DD-r2SCANH run on Si3H12GaN (space group #160) finished: calculated band gap = 7.5 eV
r2SCAN+rVV10 run on MgHg4Se2Te3 (space group #119) finished: volume = 32 Å³ per atom
HSE06 run on Zn2Pt5Cu (space group #139) (remark: doubtful) finished: density of states within about 0.2 eV of the Fermi level = 0.436 states/eV per atom
optB86b-vdW run on MoPt4 (space group #87) finished: volume = 15 Å³ per atom
optB86b-vdW run on TiNi2Al9 (space group #2) finished: density of states within about 0.4 eV of the Fermi level = 0.473 states/eV per atom
HSE06 run on Mg6HfZr2In3 (space group #12) finished: volume = 21 Å³ per atom
r2SCAN run on CaBiN (space group #59) finished: formation energy = -0.6 eV per atom
PET-OMat-S (machine-learned potential) run on Co2TiSi2 (space group I4/mmm) finished: bulk modulus = 174 GPa
PET-OMat-S (machine-learned potential) run on Cs4Ca2Te3S (space group #8) finished: volume = 48 Å³ per atom
PET-OMat-S (machine-learned potential) run on AuSnSb (space group #198) finished: volume = 26 Å³ per atom
r2SCAN run on In3BiO7 (space group Cmcm) finished: highest zone-centre vibration of the computed cell = 756.6 cm⁻¹
BEEF-vdW run on C14 zirconium dialuminide (space group #194) finished: density of states within about 0.4 eV of the Fermi level = 0.385 states/eV per atom
PBEsol run on MgCd3Zn2S6 (space group #156) finished: volume = 22 Å³ per atom
SG4 run on TiAuZnAl (space group #47) (remark: without LO-TO splitting) finished: highest zone-center phonon frequency = 338 cm⁻¹
LAK run on TaRuIrCo (space group #47) finished: calculated band gap = 0.0 eV
r2SCAN run on MoN2 (molybdenum dinitride) (space group #194), at a pressure of 5 GPa finished: volume = 9 Å³ per atom